Calculated properties

We ran rev-vdW-DF2 on substitutional In at the Ti site 5.1 Å below the Si/Ti-terminated Ti₅Si₃(0001) surface and found that its height of In relative to the top atomic plane of the clean surface is -5.09 Å, its off-center displacement of In is 0.18 Å, its shortest In–Si distance is 2.68 Å, its shortest In–Ti distance is 3.01 Å, its Bader charge of the indium atom is -0.18 e and its maximum displacement of the host atoms is 0.28 Å.